Calculated properties

## ligand substitution reaction [Rh(NH<sub>3</sub>)<sub>4</sub>(H<sub>2</sub>O)<sub>2</sub>]³⁺ + NH<sub>3</sub> → [Rh(NH<sub>3</sub>)<sub>5</sub>(H<sub>2</sub>O)]³⁺ + H<sub>2</sub>O in water
ωB97M-V/SMD//B3LYP-D4 with 12 explicit outer waters plus a DLPNO-CCSD(T) correction found without them results
remark: the same calculation in ωB97M-V/SMD missed its lab check; the method's mean absolute error on like measurements is 2.3 log units
log10 of the binding constant at 25 °C: 9.5

## Si/Ti-terminated (210) face of TiSi with one phosphorus atom substituted at a top-layer silicon site, setting with a > c > b
BEEF-vdW on rescaled rev-vdW-DF2 geometries results
remark: the same calculation in rev-vdW-DF2 missed its lab check on pure metals
substitution energy (P taken from gaseous PH3 minus 3/2 H2, Si returned to solid Si): -1.37 eV
segregation energy (from the like site 5.0 Å deep, negative if this site is favored): -0.75 eV

## B–O bond scission by F⁻(aq) in the B(OH)<sub>2</sub>–OSi(OH)<sub>3</sub> cluster model of borosilicate glass, no extra explicit waters, [etchant] = 1 mol/L, by an associative mechanism
LC-ωPBE-D3(BJ)/SMD//B3LYP-D4 results
remark: this method missed its lab check; the change with temperature is unreliable; with so few waters the barrier may be far off
log10 of the Eyring rate per bond in s⁻¹ (80 °C, 1 mol/L of etchant): -0.5

## Ge dangling bond (backed by two Si and one Ge) with N in place of the Ge near the interface of SiO2 on relaxed Si0.25Ge0.75(001), at a depth of 1.4 Å in the Si<sub>0.25</sub>Ge<sub>0.75</sub> from interface 1
HSE06 results
remark: one site in one model
net spin moment (charge state 0): 0.00 μB
length of the N atom's shortest bond, to Si (charge state 0): 1.786 Å
intrinsic atomic orbital (IAO) charge of the N atom (charge state 0): -0.94 e

## corundum-type gallia, point defect Re<sub>Ga</sub>
DD-RSH-CAM results
distance from the Re atom to its nearest neighbour, O (charge +1): 1.99 Å
displacement of the Re atom from the lattice site (charge +1): 0.09 Å
distance from the Re atom to its nearest neighbour, O (charge 0): 2.05 Å
displacement of the Re atom from the lattice site (charge 0): 0.08 Å

## hydroxylated bixbyite In<sub>2</sub>O<sub>3</sub> (111) surface at a bridging-OH density of 3.4 nm⁻², etch step *In + *OH + HCl(g) + H2O(g) → *In-Cl + H2O(g) + H2O(g) (HCl turning OH into H2O, with H2O as the proton's relay), simulation cell of 1.78 nm²
r2SCAN+rVV10 results
remark: not checked against measurements; a higher saddle may lie on the way; includes a rearrangement after desorption; no saddle was found; the barrier from the intact adsorbed state is unknown
overall barrier (largest rise from any state to a later one, desorption included): 1.61 eV

## amorphous 3:1:1 indium-gallium-zinc oxide, Ga atom (bonded to 4 O; 3.75 Å from the defect) at an O vacancy (charge +2; the missing O was bonded to 3 In and 1 Zn; nearest metals Zn at 2.1 Å, In at 2.3 Å, In at 2.4 Å, In at 2.6 Å and Ga at 3.8 Å)
r²SCAN results
remark: not checked against measurements; a learned potential made the glass; without the cell's charged background, about 0.2 eV higher per unit of positive charge; with the core hole its sign may differ
initial-state Ga 1s binding-energy shift (relative to its element's mean in the defect-free film): 0.39 eV
initial-state Ga 1s binding-energy shift (relative to the same atom without the defect): 0.57 eV

## amorphous gallium zinc oxide with an atomic Ga:Zn ratio of 5:1, O atom (bonded to 3 Ga; 2.51 Å from the defect) at interstitial H (charge -1; as a hydroxyl; nearest metals Ga at 2.5 Å, Zn at 2.6 Å, Ga at 2.7 Å, Zn at 2.8 Å and Ga at 3.0 Å)
r²SCAN results
remark: not checked against measurements; a learned potential made the glass; metals trap two of the electrons; without the cell's charged background, about 0.2 eV higher per unit of positive charge; with the core hole its sign may differ
initial-state O 1s binding-energy shift (relative to its element's mean in the defect-free film): 0.38 eV
initial-state O 1s binding-energy shift (relative to the same atom without the defect): 0.45 eV

## shorted HfO<sub>2</sub>-based FeCAP (Pca21 phase, (001) orientation) with CoSi<sub>2</sub>(001) electrodes terminated by cobalt, 8 cation layers thick, fluorite-type CoSi<sub>2</sub> strained to match the film, abrupt interfaces, single domain, polarization relative to cubic fluorite
PBEsol in Quantum ESPRESSO on r2SCAN+rVV10 geometries results
remark: not checked against measurements; the electrode is strained by up to 5.6%
out-of-plane electric field in the film (negative if it opposes the polarization): 8.9 MV/cm

## the second transition state in the aqueous cleavage of the Ge-Ge bond of Ge(GeH3)(OH)2-GeH3 (a cluster model of germanium) by HF, 4 further explicit waters, etchant at 1 mol/L, associative path; at this point: Ge-Ge breaks
B3LYP-D4/C-PCM results
Ge-Ge distance (bond to the leaving group): 3.513 Å
magnitude of the imaginary frequency: 48 cm-1

## bare Cu(100) surface, ordered monolayer of the phosphonic acid C11H23O3P (R-PO(OH)2 → RPO3H* + ½ H2, R = undec-10-enyl), grafting density 5.26 molecules/nm², 2 per simulation cell
BEEF-vdW on rev-vdW-DF2 geometries results
remark: not checked against measurements; a proton has passed between the heads, so the equation gives their average form
reaction energy per molecule (from the uncoated surface and the gas, negative if favourable): -1.74 eV

## tetragonal lead titanium oxide, point defect Mo<sub>Pb</sub>
DD-RSH-CAM results
remark: less sure for a partly filled d or f shell
transition level above valence band (+2/+1): 2.17 eV
transition level below conduction band (+2/+1): 1.69 eV

## reaction Mo(N(CH3)2)4* → Mo(N(CH3)2)3* + N(CH3)2* on Si-terminated tetragonal MoSi2(112) precovered with 19.4 Mo per nm², in-plane cell area 1.65 nm²
harmonic transition-state theory on RPBE//rev-vdW-DF2 results
remark: may be too fast, as any rise to the separated fragments isn't counted
log10 of the forward rate constant in s⁻¹ (200 °C): 9.9
log10 of the forward rate constant in s⁻¹ (300 °C): 10.4
log10 of the forward rate constant in s⁻¹ (400 °C): 10.7
log10 of the reaction probability per collision from the gas (300 °C): 0.0

## orthorhombic (Pca2_1) ZrO<sub>2</sub>(001) ferroelectric capacitor with Mo(110) electrodes at zero bias, 8 cation planes thick, bcc Mo strained to fit the film, abrupt single-domain model, polarization counted from cubic fluorite, with 1/2 F added for each outermost cation at its top interface, polarized away from the top interface
r2SCAN+rVV10 results
remark: not checked against measurements; includes any change in the interface's reconstruction
energy change from the stoichiometric interface (relative to F2 at 0 K, uncorrected): -4.25 eV per F added

## bare (110) surface of NiAl, ordered monolayer of the sulfonic acid C8H18O3S (R-SO3H → RSO3* + ½ H2, R = octyl), grafting density 4.33 molecules/nm², 1 per simulation cell
optB88-vdW on rev-vdW-DF2 geometries results
remark: this kind of calculation missed its lab check; such changes were mostly too negative; noisy by about 0.05 eV
change in work function on coating: -1.40 eV

## diffusion of the interstitial H along the Σ5 (310)[001] symmetric tilt grain boundary in θ-CuAl2
RPBE results
remark: not checked against measurements
segregation energy from the same defect in bulk CuAl2 (negative if bound): 0.03 eV

## amorphous InGaZnO4, reaction Ga-O + CH3OH → Ga-OCH3 + H-O of one molecule with one Ga-O bond, at one 1.84 Å bond picked for a low product, with the attacked Ga bonded to 4 O, and the leaving O to 2 Ga and 1 Zn at angles of 111° and 123° to the bond
r2SCAN+rVV10 results
remark: this method missed its lab check on reaction energies; a learned potential made the glass; other bonds change too; the search is unsure in glasses with a metal
reaction energy (from the free gas and the empty glass, negative if favourable): -0.08 eV

## a free-standing (01-12) film of 8 cation layers cut from α (corundum, R-3c) Al2O3, indexed on a 4.8 × 4.8 × 13.0 Å cell, 2×2 cell, bare, doped with 1 La for Al per 97 Å² cell, dopants in the second cation layer
r2SCAN+rVV10 results
remark: not checked against measurements
solution energy (taking up hexagonal La2O3 and giving off corundum): 3.212 eV per La
change on doping in the vacuum-level step (face near the dopants minus far face): 0.17 eV

## gaseous TiCl2(NH2), name: amidodichlorotitanium
binary-encounter-Bethe (BEB) theory on G0W0 levels//ωB97X-D3(BJ) results
remark: not checked against measurements
total electron-impact ionization cross section at 70 eV: 13.3 Å²
total electron-impact ionization cross section at 100 eV: 12.9 Å²
total electron-impact ionization cross section at 200 eV: 10.2 Å²
total electron-impact ionization cross section at 500 eV: 5.98 Å²
total electron-impact ionization cross section at 1000 eV: 3.62 Å²

## tetragonal Ru<sub>2</sub>Al<sub>3</sub> in I4/mmm, point defect Ar<sub>i</sub>, argon in its most stable position, adjacent to 2 Al and 4 Ru, with off-site displacement of host Al
r²SCAN results
vibrational energy ħω of Ar in the fixed host (lowest of three modes): 31 meV
vibrational energy ħω of Ar in the fixed host (middle of three modes): 31 meV
vibrational energy ħω of Ar in the fixed host (highest of three modes): 35 meV

## α-In<sub>2</sub>Se<sub>3</sub>-prototype monolayer AlGaSeTe<sub>2</sub> (top to bottom Te-Ga-Se-Al-Te), a polar AbBaC stacking with its lattice relaxed independently, compared with the polar form whose tetrahedral metal is at the bottom
LDA results
remark: not checked against measurements; the gap closes away from the polar form, so it's sensitive to the k-mesh; the polar form is unstable
energy relative to the polar form: 13.58 meV per 5-atom cell

## amorphous indium gallium oxide with an atomic In:Ga ratio of 1:5, Ga atom (bonded to 4 O; 3.21 Å from the defect) at interstitial H (charge -1; as H on metal; nearest metals Ga at 1.6 Å, Ga at 1.7 Å, Ga at 2.7 Å, Ga at 3.1 Å and Ga at 3.1 Å)
r²SCAN results
remark: such values missed their lab check; a learned potential made the glass; usually not the lowest form at this charge
quadrupole coupling C_Q of ⁷¹Ga: 13.7 MHz
field-gradient asymmetry η: 0.20

## germanium-I, Ga<sub>Ge</sub>-N<sub>Ge</sub>, lowest-energy configuration for each charge state
HSE06 results
lowest principal value of the elastic dipole (positive if it expands the crystal) (charge 0): -12.1 eV
middle principal value of the elastic dipole (positive if it expands the crystal) (charge 0): -12.1 eV
highest principal value of the elastic dipole (positive if it expands the crystal) (charge 0): -11.8 eV

## clean (010) face of orthorhombic NiSi (Pnma, shortest axis b), C atom (bonded to 3 H and C; 2.9 Å above the adsorbate-free surface's top heavy atom; one of 2 alike) of intact adsorbed SiH2(NEt2)2, surface coverage 0.44 nm⁻²
r2SCAN ΔSCF on r2SCAN+rVV10 geometries results
remark: not checked against measurements; the thin slab distorts; the surface is metastable, as it has a lower form
core-level C 1s binding-energy shift (relative to C bonded to 3 H and C in gaseous SiH2(NEt2)2, after adding the adsorbate-free surface's work function): -0.52 eV
initial-state part of the C 1s shift (relative to C bonded to 3 H and C in gaseous SiH2(NEt2)2, after adding the adsorbate-free surface's work function): 1.40 eV
final-state (screening) part of the C 1s shift (relative to C bonded to 3 H and C in gaseous SiH2(NEt2)2, after adding the adsorbate-free surface's work function): -1.92 eV

## Cl⁺ fragment ion production via e⁻ + WCl<sub>5</sub>(NiPr<sub>2</sub>) → WCl<sub>4</sub>(NiPr<sub>2</sub>) + Cl⁺ + 2e⁻ in the gas phase
PBE0-D3(BJ)//ωB97X-D3(BJ) results
remark: not checked against measurements
thermochemical threshold energy at 0 K: 14.87 eV

## amorphous 1:2:1 indium-gallium-zinc oxide, O atom (bonded to 1 In and 2 Ga; 3.37 Å from the defect) at interstitial H (charge -1; as H on metal; nearest metals Zn at 1.6 Å, Ga at 1.8 Å, Ga at 2.6 Å, Ga at 3.2 Å and In at 3.2 Å)
r²SCAN results
remark: such values missed their lab check; a learned potential made the glass; usually not the lowest form at this charge; includes a lasting rearrangement of the glass
quadrupole coupling C_Q of ¹⁷O: -4.38 MHz
field-gradient asymmetry η: 0.46

## bare Mo(110) surface, ordered monolayer of the thiol C7H8S (R-SH → RS* + ½ H2, R = benzyl), grafting density 4.09 molecules/nm², 2 per simulation cell
rev-vdW-DF2 results
remark: not checked against measurements
reaction energy per molecule (from the uncoated surface and the gas, negative if favourable): -2.90 eV
reaction energy per area (from the uncoated surface and the gas, negative if favourable): -11.8 eV/nm²
work function of the uncoated surface: 4.84 eV

## the transition state of the gas-phase ligand exchange SiH2ClCH3 + SiH4 → SiH3Cl + SiH3CH3, singlet path
ωB97X-D3(BJ) results
Si-C distance (forming bond): 2.06 Å
Si-C Mayer bond order (forming bond): 0.63

## amorphous 1:4:1 indium-gallium-zinc oxide, O atom (bonded to 1 In and 2 Ga; 2.99 Å from the defect) at interstitial H (charge -1; as a hydroxyl; nearest metals Ga at 2.5 Å, Ga at 2.5 Å, Ga at 2.7 Å, Ga at 2.9 Å and Zn at 2.9 Å)
HSE06 on r2SCAN geometries results
remark: such values missed their lab check; a learned potential made the glass; metals trap two of the electrons, and in HSE06 such forms are almost never as stable as charge +1; includes a lasting rearrangement of the glass
quadrupole coupling C_Q of ¹⁷O: 4.50 MHz

## saddle-point configuration for an inward P hop at the (Co,Si)-terminated CoSi<sub>2</sub>(110) surface, θ_P = 1.2 atoms/nm², between the lowest energy minima in the depth ranges 0–2.15 Å and 2.15–4.3 Å
rev-vdW-DF2 results
remark: the saddle leads to a state with a displaced host atom
largest displacement of a host atom: 0.45 Å
strain energy of the host lattice: 1.49 eV

## La-substituted m-phase HfO<sub>2</sub> (P21/c) with a La cation fraction of 6.25% and a compensating O-vacancy fraction of 1.56%, in-plane lattice fixed to the polar phase's (001) plane at 0% biaxial strain, most stable orientation of this phase, one Hf<sub>30</sub>La<sub>2</sub>O<sub>63</sub> special quasirandom structure
r²SCAN results
remark: not checked against measurements
mean static permittivity (at fixed strain): 18.6
static permittivity normal to the film (at fixed strain, with its long axis along the film's normal and its twofold axis in the film's plane): 16.0
mean optical permittivity: 4.56
lowest principal static permittivity (at fixed strain): 15.6
middle principal static permittivity (at fixed strain): 19.9
highest principal static permittivity (at fixed strain): 20.2

## Ti(0001) with 3.4 Br/nm² on the terrace, etch step *TiBr3 + *Br → TiBr4(g) (the Ti is an adatom, and takes Br from the terrace), surface area of 1.19 nm² per cell
r2SCAN+rVV10 results
remark: not checked against measurements; r2SCAN+rVV10's magnetism here may be an artefact; the initial surface has a lower form
reaction energy (to the separated products): 5.77 eV
reaction energy (to the adsorbed products, before desorption): -0.06 eV